{"formula": "clean monoclinic HfO2(-111) substrate after CH4 adsorption", "case": "associative (non-dissociative) adsorption at 0.76 nm⁻²", "xc": "r2SCAN+rVV10", "shortest H(adsorbate)-Hf(surface) bond length [Å]": 2.59, "largest change in d(C–H) from the free to the adsorbed molecule [Å]": 0.008}